Simulation summary

the reaction SiBr3Cl* → SiBr2Cl* + Br* on Si-terminated hexagonal MoSi2(10-11) / rev-vdW-DF2 (remark: the surface itself rearranges) / dTS(Si-Br), breaking bond 2.54 angstrom / magnitude of the imaginary vibrational wavenumber at the saddle point, slab kept rigid 46 cm⁻¹ / net adsorbate charge at the transition state from Bader analysis -0.37 e / ZPE correction to the forward barrier -0.03 eV